## AuCoSi2 (Pmc21)
GGA-PBE results
bulk modulus: 148 GPa